Simulation summary

crystal & symmetry & functional & result \\
\hline
monoclinic Na3Nd2AcTe6 & C2/m & r²SCAN+rVV10 & n-type DOS effective mass 1.0 m₀; Nc at 300 K 2.5e+19 per cm³; energy separation to the next conduction band 0.40 eV; mh 0.88 m₀; m*_DOS,h 2.4 m₀; hole effective density of states (Nv) at 300 K 9.2e+19 per cm³ \\
orthorhombic Ba4GeSiS8 & Pmc21 & r²SCAN+rVV10 & n-type DOS effective mass 1.3 m₀; Nc at 300 K 3.8e+19 per cm³; energy separation to the next conduction band 0.05 eV; mh 1.3 m₀; m*_DOS,h 4.9 m₀; hole effective density of states (Nv) at 300 K 2.8e+20 per cm³ \\
RbAg2ZnF5 & Immm & r2SCAN & n-type DOS effective mass 0.48 m₀; Nc at 300 K 8.4e+18 per cm³; energy separation to the next conduction band 4.19 eV; mh 4.2 m₀; m*_DOS,h 8.6 m₀; hole effective density of states (Nv) at 300 K 6.4e+20 per cm³ \\
rhombohedral LiAgPd2F6 & R3 & r2SCAN & n-type DOS effective mass 6.2 m₀; Nc at 300 K 3.8e+20 per cm³; energy separation to the next conduction band of the same spin 0.20 eV; E_CBM(opposite spin) − E_CBM 0.06 eV; mh 17 m₀; m*_DOS,h 24 m₀ \\
hexagonal KAs4O6(N3) & P6/mmm & r2SCAN & n-type DOS effective mass 0.47 m₀; Nc at 300 K 8.1e+18 per cm³; energy separation to the next conduction band 0.41 eV; mh 2.6 m₀; m*_DOS,h 5.3 m₀; hole effective density of states (Nv) at 300 K 3.1e+20 per cm³ \\
orthorhombic K2B2Se3O10 & Pnma & r2SCAN & n-type DOS effective mass 5.5 m₀; Nc at 300 K 3.2e+20 per cm³; energy separation to the next conduction band 0.00 eV; mh 8.1 m₀; m*_DOS,h 8.6 m₀; hole effective density of states (Nv) at 300 K 6.4e+20 per cm³ \\
triclinic NaCaFe2Si4O12 & P1 & r²SCAN+U & n-type DOS effective mass 26 m₀; Nc at 300 K 3.4e+21 per cm³; energy separation to the next conduction band of the same spin 0.09 eV; m*_DOS,h 25 m₀; hole effective density of states (Nv) at 300 K 3.1e+21 per cm³; E(VB) − E(VB−1) in the spin channel of the valence-band maximum 1.31 eV \\
orthorhombic CsPuTaO6 & Imma & r2SCAN & n-type DOS effective mass 3.4 m₀; Nc at 300 K 1.6e+20 per cm³; energy separation to the next conduction band of the same spin 0.07 eV; mh 7.7 m₀; m*_DOS,h 8.6 m₀; hole effective density of states (Nv) at 300 K 6.3e+20 per cm³ \\
tetragonal Mg2MnO4 & P4122 & r²SCAN+U & n-type DOS effective mass 5.0 m₀; Nc at 300 K 2.8e+20 per cm³; energy separation to the next conduction band of the same spin 0.00 eV; E_CBM(opposite spin) − E_CBM 0.80 eV; mh 5.8 m₀; m*_DOS,h 4.4 m₀ \\
triclinic C11H12Cl3N2O2PS & P-1 & r²SCAN+rVV10 & n-type DOS effective mass 6.6 m₀; Nc at 300 K 4.2e+20 per cm³; energy separation to the next conduction band 0.00 eV; mh 33 m₀; m*_DOS,h 11 m₀; hole effective density of states (Nv) at 300 K 9.2e+20 per cm³ \\
cubic MnCr2Se2S2 & F-43m & r2SCAN & n-type DOS effective mass 0.70 m₀; Nc at 300 K 1.5e+19 per cm³; energy separation to the next conduction band of the same spin 0.11 eV; E_CBM(opposite spin) − E_CBM 0.56 eV; mh 3.7 m₀; m*_DOS,h 6.4 m₀ \\
monoclinic NaPbPdO4 & C2/c & r2SCAN & n-type DOS effective mass 0.83 m₀; Nc at 300 K 1.9e+19 per cm³; energy separation to the next conduction band of the same spin 0.23 eV; mh 4.0 m₀; m*_DOS,h 5.0 m₀; hole effective density of states (Nv) at 300 K 2.8e+20 per cm³ \\
triclinic TlNiF6 & P-1 & r²SCAN+U & n-type DOS effective mass 5.7 m₀; Nc at 300 K 3.4e+20 per cm³; energy separation to the next conduction band of the same spin 2.62 eV; E_CBM(opposite spin) − E_CBM 1.23 eV; mh 2.0 m₀; m*_DOS,h 1.5 m₀ \\
rhombohedral LaPuBr6 & R-3 & r²SCAN+rVV10 & n-type DOS effective mass 7.0 m₀; Nc at 300 K 4.6e+20 per cm³; energy separation to the next conduction band of the same spin 0.00 eV; E_CBM(opposite spin) − E_CBM 1.56 eV; m*_DOS,h 23 m₀; hole effective density of states (Nv) at 300 K 2.7e+21 per cm³ \\
Na2GaAlS4 & I-4 & r2SCAN & n-type DOS effective mass 0.33 m₀; Nc at 300 K 4.7e+18 per cm³; energy separation to the next conduction band 0.66 eV; mh 1.0 m₀; m*_DOS,h 1.0 m₀; hole effective density of states (Nv) at 300 K 2.6e+19 per cm³ \\
LiMgGaF6 & P42nm & r2SCAN & n-type DOS effective mass 0.62 m₀; Nc at 300 K 1.2e+19 per cm³; energy separation to the next conduction band 1.38 eV; mh 3.6 m₀; m*_DOS,h 3.3 m₀; hole effective density of states (Nv) at 300 K 1.5e+20 per cm³ \\